When an O atom (bonded to 3 In; 3.91 Å from the defect) at interstitial H (charge -1; as H on metal; nearest metals In at 1.9 Å, In at 2.0 Å, Ga at 2.7 Å, In at 3.2 Å and In at 3.2 Å) in amorphous indium-gallium oxide (3:1 In:Ga) is calculated with HSE06 on r2SCAN geometries (remark: such values missed their lab check; a learned potential made the glass; usually not the lowest form at this charge; includes a lasting rearrangement of the glass), the ¹⁷O quadrupolar coupling constant C_Q is 4.15 MHz.

When an O atom (bonded to 2 In and 2 Ga at 2.00 to 2.36 Å) in amorphous indium-gallium oxide (1:1 In:Ga) (defect-free quenched configuration #6) is calculated with r2SCAN with semicore states (remark: such values missed their lab check; a learned potential made the glass), the ¹⁷O quadrupolar coupling constant C_Q is -3.43 MHz.

We ran LAK on r2SCAN geometries on an O atom (bonded to 4 In; 2.84 Å from the defect) at an O vacancy with one H 2.8 Å away (charge -1; as H on metal; the missing O was bonded to 3 In; the metals nearest to the vacant site are In at 1.6 Å, In at 1.8 Å, In at 2.3 Å, In at 3.2 Å and Ga at 3.6 Å) in amorphous In-Ga-Zn-O (In:Ga:Zn = 3:1:1) (remark: such values missed their lab check; a learned potential made the glass; it may ionize in a larger cell; metals trap two of the electrons, and in HSE06 such forms are almost never as stable as charge +1) and found that its ¹⁷O quadrupolar coupling constant C_Q is 2.03 MHz.

We ran r2SCAN meta-GGA on an O atom (bonded to 1 In and 2 Ga; 3.48 Å from the defect) at interstitial H (charge -1; as a hydroxyl; nearest metals Ga at 2.4 Å, Ga at 2.4 Å, Ga at 2.5 Å, Ga at 2.7 Å and In at 2.9 Å) in amorphous indium-gallium oxide (1:2 In:Ga) (remark: such values missed their lab check; a learned potential made the glass; metals trap two of the electrons, and in HSE06 such forms are almost never as stable as charge +1; includes a lasting rearrangement of the glass) and found that its ¹⁷O quadrupolar coupling constant C_Q is 4.68 MHz and its quadrupolar asymmetry parameter ηQ is 0.66.